First-principles data

## La5LiSi4 (space group Amm2)
DFT (PBE) results
remark: doubtful: the cell and its end members may not have kept one structure
ΔE_mix vs. P4/mbm La3Si2 and P4/mbm Li3Si2: 31.67 meV atom⁻¹

## Li3La3Si4 (space group Amm2)
DFT (PBEsol) results
remark: doubtful: the cell and its end members may not have kept one structure
ΔE_mix vs. P4/mbm La3Si2 and P4/mbm Li3Si2: 166.2 meV atom⁻¹